Calculated properties

Formula & Space group & Functional & Remark & Mixing energy relative to InAs and GaAs in the P42/mnm structure [meV/atom] \\
\hline
ordered In$_{0.25}$Ga$_{0.75}$As & Amm2 & r2SCAN+D3(BJ) & doubtful: it includes the strain energy of another functional's geometry & 20.51 \\